Computed values

compound  symmetry  system  functional  remark  result
cobalt aluminum silicide Co3Al2Si  No. 123  spin-paired calculation  DFT (LDA)  -  density of states N(E) averaged over approximately EF ± 0.4 eV 0.608 states/eV per atom
CdPb5O6  -  sheet  vdW-DF-cx  -  calculated Eg (direct) 2.229 eV
HfCuSn intermetallic  No. 194  -  OFR2  doubtful: it includes the strain energy of another functional's geometry  relative energy E_rel (reference: P63mc structure) 14.50 meV per atom
molybdenum antimonide Mo5Sb4  No. 87  -  MACE-MPA-0 (machine-learned potential)  -  cell volume per atom 19.3 Å³ per atom
CaPb2B6O12  No. 148  -  r2SCAN+rVV10  -  cell volume per atom 11.6 Å³ per atom
Ta2WMo6 intermetallic  No. 12  -2% strain applied along the [001] axis  DFT-r2SCAN  -  cell volume per atom 16.0 Å³ per atom
lanthanum lead oxide La5Pb2O12  No. 12  -  EV93  -  density of states N(E) averaged over approximately EF ± 0.4 eV 1.014 states/eV per atom
Y4Sb3Se  Pmm2  -  mBEEF  -  density of states N(E) averaged over approximately EF ± 0.2 eV 0.336 states/eV per atom